the Bethe-Salpeter equation (on r2SCAN's bands) gives Cs₂HfSe₂S (space group #63) a BSE binding energy of the lowest singlet exciton of 0.567 eV and an exciton singlet–triplet splitting of 83.8 meV.
the Bethe-Salpeter equation (on r2SCAN's bands) gives Na₄O(O₂) (space group #10) a BSE binding energy of the lowest singlet exciton of 1.812 eV, an energy separation from S1 to the first bright excitonic state of 650 meV, a first bright exciton's total oscillator strength of 0.89 per nm³, a f_osc (first bright exciton, optimal polarization) of 2.7 per nm³ and an exciton singlet–triplet splitting of 1084.6 meV.
the Bethe-Salpeter equation (on r2SCAN's bands) predicts that Be(OH)F (space group Pmn21) (gap: G0W0) has a BSE binding energy of the lowest singlet exciton of 1.237 eV, an energy separation from S1 to the first bright excitonic state of 0.000 meV, an offset above S1 of the lowest singlet exciton that is not optically dark of 0.000 meV, a first bright exciton's total oscillator strength of 2.18 per nm³, a f_osc (first bright exciton, optimal polarization) of 6.5 per nm³ and an exciton singlet–triplet splitting of 131.0 meV.
the Bethe-Salpeter equation (on r2SCAN's bands) gives BaPtH₄ (space group #71) a BSE binding energy of the lowest singlet exciton of 0.321 eV, an energy separation from S1 to the first bright excitonic state of 0.000 meV, a first bright exciton's total oscillator strength of 2.43 per nm³ and a f_osc (first bright exciton, optimal polarization) of 7.3 per nm³.
the Bethe-Salpeter equation (on r2SCAN's bands) gives LiCeNS (space group #129) a BSE binding energy of the lowest singlet exciton of 0.367 eV, an energy separation from S1 to the first bright excitonic state of 0.000 meV, a first bright exciton's total oscillator strength of 1.27 per nm³, a f_osc (first bright exciton, optimal polarization) of 1.9 per nm³ and an exciton singlet–triplet splitting of 102.6 meV.
the Bethe-Salpeter equation (on r2SCAN's bands) gives germania (space group #119) (gap: G0W0) a BSE binding energy of the lowest singlet exciton of 1.133 eV, an energy separation from S1 to the first bright excitonic state of 200 meV, a first bright exciton's total oscillator strength of 0.20 per nm³, a f_osc (first bright exciton, optimal polarization) of 0.6 per nm³ and an exciton singlet–triplet splitting of 320.1 meV.
the Bethe-Salpeter equation (on r2SCAN's bands) gives strontium hydride fluoride (space group #216) a BSE binding energy of the lowest singlet exciton of 1.704 eV, an energy separation from S1 to the first bright excitonic state of 0.000 meV, a first bright exciton's total oscillator strength of 6.30 per nm³, a f_osc (first bright exciton, optimal polarization) of 6.3 per nm³ and an exciton singlet–triplet splitting of 440.1 meV.
the Bethe-Salpeter equation (on r2SCAN's bands) gives Si(OH)₂F₂ (space group #14) (gap: G0W0) a BSE binding energy of the lowest singlet exciton of 1.191 eV, an energy separation from S1 to the first bright excitonic state of 0.000 meV, an offset above S1 of the lowest singlet exciton that is not optically dark of 0.000 meV, a first bright exciton's total oscillator strength of 0.20 per nm³, a f_osc (first bright exciton, optimal polarization) of 0.6 per nm³ and an exciton singlet–triplet splitting of 288.6 meV.
the Bethe-Salpeter equation (on r2SCAN's bands) predicts that cadmium pyroborate (space group #2) (gap: G0W0) has a BSE binding energy of the lowest singlet exciton of 0.539 eV and an offset above S1 of the lowest singlet exciton that is not optically dark of 132 meV.
the Bethe-Salpeter equation (on r2SCAN's bands) predicts that slaked lime (space group #14) has a BSE binding energy of the lowest singlet exciton of 0.732 eV, an energy separation from S1 to the first bright excitonic state of 0.000 meV, an offset above S1 of the lowest singlet exciton that is not optically dark of 0.000 meV, a first bright exciton's total oscillator strength of 1.24 per nm³, a f_osc (first bright exciton, optimal polarization) of 3.7 per nm³ and an exciton singlet–triplet splitting of 145.1 meV.
the Bethe-Salpeter equation (on r2SCAN's bands) predicts that Y2WO6 (space group P2/c) (gap: G0W0) has a BSE binding energy of the lowest singlet exciton of 1.233 eV, an energy separation from S1 to the first bright excitonic state of 337 meV, an offset above S1 of the lowest singlet exciton that is not optically dark of 7 meV, a first bright exciton's total oscillator strength of 0.34 per nm³, a f_osc (first bright exciton, optimal polarization) of 1.0 per nm³ and an exciton singlet–triplet splitting of 359.3 meV.
the Bethe-Salpeter equation (on r2SCAN's bands) predicts that KLi2TaS4 (space group I-42m) has a BSE binding energy of the lowest singlet exciton of 0.969 eV, an energy separation from S1 to the first bright excitonic state of 0.000 meV, an offset above S1 of the lowest singlet exciton that is not optically dark of 0.000 meV, a first bright exciton's total oscillator strength of 0.18 per nm³, a f_osc (first bright exciton, optimal polarization) of 0.3 per nm³ and an exciton singlet–triplet splitting of 169.1 meV.
the Bethe-Salpeter equation (on r2SCAN's bands) gives Na₂TiO₃ (space group #15) (gap: G0W0) a BSE binding energy of the lowest singlet exciton of 1.880 eV, an energy separation from S1 to the first bright excitonic state of 0.000 meV, a first bright exciton's total oscillator strength of 0.11 per nm³, a f_osc (first bright exciton, optimal polarization) of 0.3 per nm³ and an exciton singlet–triplet splitting of 47.5 meV.
the Bethe-Salpeter equation (on r2SCAN's bands) gives H2B2P2O7 (space group C2/c) (gap: G0W0) a BSE binding energy of the lowest singlet exciton of 1.481 eV, an energy separation from S1 to the first bright excitonic state of 28 meV, an offset above S1 of the lowest singlet exciton that is not optically dark of 0.000 meV, a first bright exciton's total oscillator strength of 0.17 per nm³, a f_osc (first bright exciton, optimal polarization) of 0.5 per nm³ and an exciton singlet–triplet splitting of 241.1 meV.
the Bethe-Salpeter equation (on r2SCAN's bands) predicts that Ge₃TeF₆ (space group #1) has a BSE binding energy of the lowest singlet exciton of 0.618 eV and an exciton singlet–triplet splitting of 326.3 meV.
the Bethe-Salpeter equation (on r2SCAN's bands) gives BaZnO2 (space group P3221) a BSE binding energy of the lowest singlet exciton of 0.327 eV, an energy separation from S1 to the first bright excitonic state of 0.000 meV, an offset above S1 of the lowest singlet exciton that is not optically dark of 0.000 meV, a first bright exciton's total oscillator strength of 0.86 per nm³, a f_osc (first bright exciton, optimal polarization) of 1.3 per nm³ and an exciton singlet–triplet splitting of 60.5 meV.